Q: What does PBE0 give for ordered Ge0.25Si0.75 (space group R3m) (biaxially strained by +2.4% in the (0001) plane)?
A: The theoretical VBM–CBM gap is 1.60 eV.

Q: What does r²SCAN give for ZrTi3NbN5 (space group I4mm) (biaxially strained by -3% in the (001) plane)?
A: The density of states within about 0.2 eV of the Fermi energy is 0.319 states/eV per atom, the strain energy is 41.94 meV/atom and the average in-plane stress (tensile positive) is -23.61 GPa.